Calculated properties

At the DD-PBE0 on HSE06 geometries level, C on O's site next to Sn on Hf's site in monoclinic HfO2 (P21/c) (charge -1, spin 1/2, on the O site with 4 Hf at a mean 2.20 Å, about C1 symmetry, nucleus: O with 4 Hf at 2.14 to 2.23 Å, 2.73 Å from the atom with the most spin) (remark: this charge is never the stable one) shows an isotropic ¹⁷O hyperfine constant A_iso of -6.90 MHz, an anisotropic part b of the ¹⁷O hyperfine interaction (A∥ = a_iso + 2b) of -3.85 MHz, a ¹⁷O quadrupolar coupling constant CQ of -0.77 MHz and an atomic spin population (Voronoi partitioning) of 0.023 electrons.